DFT results

At the r2SCAN+rVV10 level, B at an interstitial site in AsGeSe in Pnna (remark: the guest may have taken a host atom's site) shows a distance from the B atom to its nearest neighbour, Se (charge +1) of 2.06 Å.